compound; space group; case; functional; remark; work function [eV]
LaGaAl3(1 0 0) surface; I4mm, No. 107; 8.5 Å film; GGA-PBEsol; -; 3.89
Rh3Ni(1 0 0) surface; I4/mmm, No. 139; 3.7 Å film; GGA-PBEsol; -; 5.24
Ag4TeSe5(1 1 0) surface; I4/m, No. 87; 12.3 Å film; optB88-vdW; -; 4.96
Co2AgCu2Al5(0 1 0) surface; Cm, No. 8; 4.0 Å film; HSE12s; -; 4.34
MnCoNi2(1 0 0) surface; I4/mmm, No. 139; 3.5 Å film; r²SCAN; -; 4.32
PdNb2Te6; C2/m, No. 12; 2D form, 2 layers; r²SCAN+D3(BJ); -; 4.82
CsRbAuP(0 1 0) surface; Ama2, No. 40; 11.4 Å film; HSE; -; 2.13
BaCa2Au2(1 0 0) surface; I4/mmm, No. 139; 4.8 Å film; r²SCAN; -; 2.30
TiVW(1 0 0) surface; P4/nmm, No. 129; 9.3 Å film; GGA-PBEsol; -; 3.89
MgScCuZn; F-43m; (110) surface, 4.5 Å film; r²SCAN; -; 3.88
KTl(10-10) surface; P63/mmc, No. 194; 13.9 Å film; GGA-PBEsol; doubtful; 2.44
Hf2GaN; P63/mmc; (10-10) surface, 8.3 Å film; r²SCAN; -; 4.02